Calculations on silver impurity at the CSL Σ3 (112)[1-10] symmetric tilt boundary in face-centred cubic rhodium (solute on the roomiest Rh site, 0.71 nm² of boundary per solute atom) with DFT (r2SCAN) (remark: this method missed its lab check) yield a segregation energy from a substitutional site in bulk Rh (negative if bound) of -0.38 eV.
Calculations on interfacial Sn in the Rh(111)/N-TiN(111) coincidence interface (N-terminated TiN) (area per solute 1.00 nm², supercell with 16:13 surface cells, rotation angle 13.9°, in-plane strains in TiN of -0.4% and -0.4%) with DFT (r2SCAN) (remark: not checked against measurements; an idealized interface, with no sites tried inside the TiN) yield a segregation energy from a substitutional site in bulk Rh (negative if bound) (most stable site) of -0.22 eV.